MACE-MPA-0 (machine-learned potential) predicts that a neutral V(Ni) center (site 4 of 4) in TiNi9Sb2 (P4/mmm, No. 123) (supercell size: 48 atoms, reference: pure elements) has an energy of formation of 1.2 eV.
MACE-MPA-0 (machine-learned potential) gives a neutral V(Co) center in Mn2CoPtNi2Al2 (P-4m2, No. 115) (supercell size: 32 atoms, reference: pure elements) an energy of formation of 1.2 eV.
r²SCAN gives a neutral V(In) center (next to 1 Co and 8 In) in CoIn8 (P31m, No. 157) (supercell of 27 atoms, under indium-rich conditions) an energy of formation of 0.6 eV.
r²SCAN-L gives a neutral V(Ir) center in IrCu2Al9 (P4/mmm, No. 123) (supercell size: 48 atoms, reference: pure elements) (remark: doubtful: it includes the strain energy of another functional's geometry) an energy of formation of 2.5 eV.
GGA-PBEsol predicts that a neutral Ca(i) center in Ca5CoO6 (C2/m, No. 12) (supercell size: 36 atoms, reference: pure elements) has an energy of formation of 0.1 eV.
vdW-DF-C09 predicts that a neutral Cd(Sn) center in PbCdSnS3 (P3m1, No. 156) (supercell size: 24 atoms, reference: pure elements) (remark: doubtful: it includes the strain energy of another functional's geometry) has an energy of formation of 0.0 eV.
LDA predicts that a neutral V(Al) center (site 2 of 3) in In3Al3N5P (Cm, No. 8) (supercell size: 36 atoms, reference: pure elements) (remark: doubtful: it includes the strain energy of another functional's geometry) has an energy of formation of 5.3 eV.
r²SCAN gives a neutral Sc(i) center in Sc2Te3 (C2/m, No. 12) (supercell of 30 atoms, under tellurium-rich conditions) an energy of formation of 2.3 eV.
LDA gives a neutral V(Te) center (6-fold site) in La4Te7 (Cmm2, No. 35) (supercell of 33 atoms, under lanthanum-rich conditions) (remark: doubtful: it includes the strain energy of another functional's geometry) an energy of formation of -0.7 eV.
HSE06 predicts that a neutral V(Cd) center (next to 3 S and 1 Te) in Mg3Cd3STe5 (P3m1, No. 156) (supercell size: 48 atoms, reference: pure elements) (remark: doubtful: it includes the strain energy of another functional's geometry) has an energy of formation of 3.9 eV.
MACE-MPA-0 (machine-learned potential) gives a neutral V(In) center in Fe6ZnInN2 (Fm-3m, No. 225) (supercell size: 40 atoms, reference: pure elements) an energy of formation of 0.9 eV.
r²SCAN+SOC gives a neutral V(Sn) center (site 2 of 2) in GeSiCSn (Pm, No. 6) (supercell size: 32 atoms, reference: pure elements) (remark: doubtful: it includes the strain energy of another functional's geometry) an energy of formation of 0.5 eV.
r²SCAN gives a neutral V(Ge) center (5-fold site) in La2AgCu4Ge3 (P-4m2, No. 115) (supercell size: 30 atoms, reference: pure elements) an energy of formation of 1.7 eV.
PET-OMat-S (machine-learned potential) predicts that a neutral As(P) center in AsP3 (R3, No. 146) (supercell of 36 atoms, under arsenic-rich conditions) has an energy of formation of 0.1 eV.
r²SCAN predicts that a neutral Ca(Te) center in ordered Sr0.5Ca0.5Te2 (P4/nbm, No. 125) (supercell size: 24 atoms, reference: pure elements) has an energy of formation of -0.7 eV.
mBEEF predicts that a neutral Zn vacancy in RbLiZnSe2 (I-4m2) (25-atom cell, from the pure elements) (remark: doubtful: it includes the strain energy of another functional's geometry) has an energy of formation of 3.6 eV.